DFT results

## P63/mmc La(0001) on P42/mnm ZnF2(100)
r2SCAN+rVV10 with HSE06 band edges results
remark: this method failed a lab check: a barrier's change between two metals on one substrate
n-SBH: 0.08 eV
p-SBH: 6.07 eV

## cubic magnesium aluminate (111)/tetragonal lutetium phosphate (110)
r2SCAN+rVV10 results
separation work: 1.73 J m⁻²
minimum atom–atom distance between film and substrate: 1.80 Å
interface dipole potential: -1.28 eV

## titanium silicon carbide/gallium arsenide (001) stack
r2SCAN with HSE06 band edges results
remark: this method failed a lab check: a barrier's change between two contacts on one III–V crystal; this method failed a lab check: a barrier's change between two nitrides or other such compounds on Si or Ge
n-SBH: 0.38 eV
p-SBH: 0.84 eV

## cubic gallium phosphide (110)/orthorhombic disilicon dinitride oxide (110)
r2SCAN+rVV10 results
separation work: 0.94 J m⁻²
minimum atom–atom distance between film and substrate: 1.76 Å
interface dipole potential: -0.18 eV

## iridium/zinc oxide (0001) stack
r²SCAN results
interfacial energy σ: 2.41 J m⁻²

## trigonal calcium metaantimonate (10-12)/tetragonal zinc thiogallate (100)
r2SCAN+rVV10 results
separation work: 0.66 J m⁻²
minimum atom–atom distance between film and substrate: 1.90 Å
interface dipole potential: -1.10 eV

## monoclinic Cu2SiSe3 (010) grown on trigonal hafnium diselenide (0001)
r2SCAN+rVV10 with HSE06 band edges results
band offset VBM(Cu2SiSe3) − VBM(HfSe2): 0.19 eV
band offset CBM(Cu2SiSe3) − CBM(HfSe2): 0.60 eV

## trigonal nickel ditelluride (0001)/rhombohedral KNdTe2 (0001) interface
r2SCAN+rVV10 with HSE06 band edges results
remark: this method failed a lab check: a barrier's change between two metals on one substrate; 4f levels left out
n-SBH: 1.77 eV
p-SBH: -0.18 eV

## R-3m KHoS2(0001) on Pmn21 Ag3PS4(100)
r2SCAN+rVV10 results
separation work: 0.79 J m⁻²
minimum atom–atom distance between film and substrate: 2.52 Å
interface dipole potential: -3.31 eV

## C in place of Si at the interface of CoSi2(001) on Si(001), with half a plane of Co, 0.84×10¹⁴ per cm²
r²SCAN results
remark: another sort of site lies lower; an idealized interface; this method failed its lab check
dopant-induced shift of the electron Schottky barrier: -0.02 eV

## crystalline CuRu on amorphous ZrO2 with 4.5 O/nm² between them
r2SCAN with HSE06 band edges results
remark: a learned potential made the glass; doubtful
p-SBH: 2.71 eV

## bcc tantalum (110)/orthorhombic FeAl6 (111)
r2SCAN+rVV10 results
separation work: 3.74 J m⁻²
minimum atom–atom distance between film and substrate: 2.60 Å
contact potential difference Φ(Ta) − Φ(FeAl6): 0.64 eV

## Pt5Ga3 on O-terminated diamond(110)
r2SCAN with HSE06 band edges results
remark: this method failed its lab check
n-SBH: 3.00 eV
p-SBH: 2.30 eV

## orthorhombic ruthenium diarsenide (001)/hexagonal lithium peroxide (0001)
r2SCAN+rVV10 results
separation work: 2.72 J m⁻²
minimum atom–atom distance between film and substrate: 1.74 Å
interface dipole potential: 1.68 eV

## P-4m2 InGaAs2(100) [zincblende (110)] on F-43m InAs(110)
r2SCAN+rVV10 with dielectric-dependent hybrid r2SCAN band edges results
remark: not checked against measurements
band offset VBM(InGaAs2) − VBM(InAs): 0.03 eV
band offset CBM(InGaAs2) − CBM(InAs): 0.33 eV

## orthorhombic indium monosulfide (010)/trigonal lanthanum oxide (0001)
r2SCAN+rVV10 results
separation work: 0.94 J m⁻²
minimum atom–atom distance between film and substrate: 2.04 Å
interface dipole potential: 1.46 eV